Computed values

AgBiZrS4 (space group Imma) (for T = 300 K) was studied in DFT (r2SCAN), where its cubic-to-harmonic force ratio in percent at classical thermal displacements equals 21, its percentage of the inverse lifetime of heat-carrying phonons due to four-phonon collisions equals 14 and its percentage contribution of tunneling to thermal conductivity equals 13.

Within DFT (r2SCAN), BaSi6ON8 (space group Imm2) (for T = 600 K) is found to have a cubic-to-harmonic force ratio in percent at classical thermal displacements of 16, a percentage of the inverse lifetime of heat-carrying phonons due to four-phonon collisions of 15 and a percentage contribution of tunneling to thermal conductivity of 9.

NiCoF4 (space group Cmmm) (for T = 600 K) was studied in r2SCAN+U, where its cubic-to-harmonic force ratio in percent at classical thermal displacements equals 28, its percentage of the inverse lifetime of heat-carrying phonons due to four-phonon collisions equals 18 and its percentage contribution of tunneling to thermal conductivity equals 8.

Within r2SCAN+U, Mg2FePtO6 (space group R3) (for T = 600 K) is found to have a cubic-to-harmonic force ratio in percent at classical thermal displacements of 21, a percentage of the inverse lifetime of heat-carrying phonons due to four-phonon collisions of 9 and a percentage contribution of tunneling to thermal conductivity of 10.

Within DFT (r2SCAN), CuCo4InSe8 (space group F-43m) (at 300 K) is found to have a cubic-to-harmonic force ratio in percent at classical thermal displacements of 15, a percentage of the inverse lifetime of heat-carrying phonons due to four-phonon collisions of 5 and a percentage contribution of tunneling to thermal conductivity of 3.

CsICl2 (space group R-3m) (at 300 K) was studied in r2SCAN+rVV10, where its cubic-to-harmonic force ratio in percent at classical thermal displacements equals 26, its percentage of the inverse lifetime of heat-carrying phonons due to four-phonon collisions equals 29 and its percentage contribution of tunneling to thermal conductivity equals 13.

Within DFT (r2SCAN), AgCuF6 (space group P312) (for T = 300 K) is found to have a cubic-to-harmonic force ratio in percent at classical thermal displacements of 21, a percentage of the inverse lifetime of heat-carrying phonons due to four-phonon collisions of 8 and a percentage contribution of tunneling to thermal conductivity of 2.

Within r2SCAN+U, MnCrSnO6 (space group P42nm) (for T = 600 K) is found to have a cubic-to-harmonic force ratio in percent at classical thermal displacements of 19, a percentage of the inverse lifetime of heat-carrying phonons due to four-phonon collisions of 5 and a percentage contribution of tunneling to thermal conductivity of 10.

Ge3TeSe2 (space group P3m1) (for T = 600 K) was studied in r2SCAN+rVV10, where its cubic-to-harmonic force ratio in percent at classical thermal displacements equals 29, its percentage of the inverse lifetime of heat-carrying phonons due to four-phonon collisions equals 18 and its percentage contribution of tunneling to thermal conductivity equals 24.

KYS2 (space group R-3m) (for T = 300 K) was studied in r2SCAN+rVV10, where its cubic-to-harmonic force ratio in percent at classical thermal displacements equals 19, its percentage of the inverse lifetime of heat-carrying phonons due to four-phonon collisions equals 8 and its percentage contribution of tunneling to thermal conductivity equals 1.

Na3Mn2SbO6 (space group C2/m) (at 300 K) was studied in r2SCAN+U, where its cubic-to-harmonic force ratio in percent at classical thermal displacements equals 18, its percentage of the inverse lifetime of heat-carrying phonons due to four-phonon collisions equals 10 and its percentage contribution of tunneling to thermal conductivity equals 6.

Within r2SCAN+rVV10, Ba4GeP4 (space group P-43n) (for T = 300 K) is found to have a cubic-to-harmonic force ratio in percent at classical thermal displacements of 20, a percentage of the inverse lifetime of heat-carrying phonons due to four-phonon collisions of 4 and a percentage contribution of tunneling to thermal conductivity of 13.

Mg2CrN3 (space group Cmc21) (for T = 300 K) was studied in DFT (r2SCAN), where its cubic-to-harmonic force ratio in percent at classical thermal displacements equals 15, its percentage of the inverse lifetime of heat-carrying phonons due to four-phonon collisions equals 7 and its percentage contribution of tunneling to thermal conductivity equals 1.

Within DFT (r2SCAN), BaY2F8 (space group P4/mmm) (for T = 300 K) is found to have a cubic-to-harmonic force ratio in percent at classical thermal displacements of 19, a percentage of the inverse lifetime of heat-carrying phonons due to four-phonon collisions of 6 and a percentage contribution of tunneling to thermal conductivity of 8.

alpha-AgF2 (space group Pbca) (for T = 300 K) was studied in DFT (r2SCAN), where its cubic-to-harmonic force ratio in percent at classical thermal displacements equals 25, its percentage of the inverse lifetime of heat-carrying phonons due to four-phonon collisions equals 14 and its percentage contribution of tunneling to thermal conductivity equals 10.

ZnNiF4 (space group Cmmm) (for T = 300 K) was studied in r2SCAN+U, where its cubic-to-harmonic force ratio in percent at classical thermal displacements equals 21, its percentage of the inverse lifetime of heat-carrying phonons due to four-phonon collisions equals 11 and its percentage contribution of tunneling to thermal conductivity equals 3.

Within DFT (r2SCAN), TiW7 (space group Im-3m) (for T = 300 K) is found to have a cubic-to-harmonic force ratio in percent at classical thermal displacements of 7 and a percentage of the inverse lifetime of heat-carrying phonons due to four-phonon collisions of 5.

Within r2SCAN+rVV10, CdAlSbSe (space group R3m) (for T = 600 K) is found to have a cubic-to-harmonic force ratio in percent at classical thermal displacements of 27, a percentage of the inverse lifetime of heat-carrying phonons due to four-phonon collisions of 32 and a percentage contribution of tunneling to thermal conductivity of 2.

Gd3ScO6 (space group R-3) (for T = 300 K) was studied in DFT (r2SCAN), where its cubic-to-harmonic force ratio in percent at classical thermal displacements equals 14, its percentage of the inverse lifetime of heat-carrying phonons due to four-phonon collisions equals 2 and its percentage contribution of tunneling to thermal conductivity equals 4.

TiSi2O6 (space group C2/c) (at 600 K) was studied in DFT (r2SCAN), where its cubic-to-harmonic force ratio in percent at classical thermal displacements equals 18, its percentage of the inverse lifetime of heat-carrying phonons due to four-phonon collisions equals 19 and its percentage contribution of tunneling to thermal conductivity equals 15.

Within DFT (r2SCAN), Ga5P3Se2S (space group Pmm2) (at 600 K) is found to have a cubic-to-harmonic force ratio in percent at classical thermal displacements of 22, a percentage of the inverse lifetime of heat-carrying phonons due to four-phonon collisions of 21 and a percentage contribution of tunneling to thermal conductivity of 2.

Within DFT (r2SCAN), Ca2V2O7 (space group P-1) (for T = 300 K) is found to have a cubic-to-harmonic force ratio in percent at classical thermal displacements of 15, a percentage of the inverse lifetime of heat-carrying phonons due to four-phonon collisions of 12 and a percentage contribution of tunneling to thermal conductivity of 23.

Within r2SCAN+rVV10, 1T-PtS2 (for T = 600 K) is found to have a cubic-to-harmonic force ratio in percent at classical thermal displacements of 17, a percentage of the inverse lifetime of heat-carrying phonons due to four-phonon collisions of 8 and a percentage contribution of tunneling to thermal conductivity of 0.00.

Within DFT (r2SCAN), Ga4AsP3 (space group P-43m) (for T = 300 K) is found to have a cubic-to-harmonic force ratio in percent at classical thermal displacements of 16, a percentage of the inverse lifetime of heat-carrying phonons due to four-phonon collisions of 9 and a percentage contribution of tunneling to thermal conductivity of 0.00.

Within DFT (r2SCAN), Dy2Tc2O7 (space group Fd-3m) (at 300 K) is found to have a cubic-to-harmonic force ratio in percent at classical thermal displacements of 14, a percentage of the inverse lifetime of heat-carrying phonons due to four-phonon collisions of 14 and a percentage contribution of tunneling to thermal conductivity of 15.

Rh2Al5 (space group P63/mmc) (for T = 600 K) was studied in DFT (r2SCAN), where its cubic-to-harmonic force ratio in percent at classical thermal displacements equals 21, its percentage of the inverse lifetime of heat-carrying phonons due to four-phonon collisions equals 8 and its percentage contribution of tunneling to thermal conductivity equals 15.

Within DFT (r2SCAN), YMnAlS4 (space group Imma) (for T = 300 K) is found to have a cubic-to-harmonic force ratio in percent at classical thermal displacements of 20, a percentage of the inverse lifetime of heat-carrying phonons due to four-phonon collisions of 11 and a percentage contribution of tunneling to thermal conductivity of 8.

Within DFT (r2SCAN), SmNbO4 (space group C2/c) (at 300 K) is found to have a cubic-to-harmonic force ratio in percent at classical thermal displacements of 14, a percentage of the inverse lifetime of heat-carrying phonons due to four-phonon collisions of 12 and a percentage contribution of tunneling to thermal conductivity of 10.

Within DFT (r2SCAN), tetragonal Fe3B (space group I-4) (for T = 300 K) is found to have a cubic-to-harmonic force ratio in percent at classical thermal displacements of 14, a percentage of the inverse lifetime of heat-carrying phonons due to four-phonon collisions of 4 and a percentage contribution of tunneling to thermal conductivity of 3.

Within r2SCAN+U, Cr2VO5 (space group I41/amd) (for T = 600 K) is found to have a cubic-to-harmonic force ratio in percent at classical thermal displacements of 20, a percentage of the inverse lifetime of heat-carrying phonons due to four-phonon collisions of 12 and a percentage contribution of tunneling to thermal conductivity of 12.

Within DFT (r2SCAN), Ba3Sc2O5S (space group P4/mmm) (for T = 600 K) is found to have a cubic-to-harmonic force ratio in percent at classical thermal displacements of 20, a percentage of the inverse lifetime of heat-carrying phonons due to four-phonon collisions of 16 and a percentage contribution of tunneling to thermal conductivity of 20.

Within DFT (r2SCAN), EuAl3(BO3)4 (space group C2) (for T = 300 K) is found to have a cubic-to-harmonic force ratio in percent at classical thermal displacements of 12, a percentage of the inverse lifetime of heat-carrying phonons due to four-phonon collisions of 5 and a percentage contribution of tunneling to thermal conductivity of 12.